Calculated properties

Within DFT-r2SCAN, SmRhGe3 (I4mm, tetragonal) is found to have a ΔEf of -0.72 eV/atom.

Within DFT-r2SCAN, Li7Sc2U2N8 (I4/mmm, tetragonal) is found to have a ΔEf of -1.14 eV/atom.

Cs3AlH4I2 (P4/nbm, tetragonal) was studied in DFT-r2SCAN, where its ΔEf equals -0.87 eV/atom.

Within DFT-r2SCAN, Sr2MnSiF2 (P63/mmc, hexagonal) is found to have a ΔEf of -2.20 eV/atom.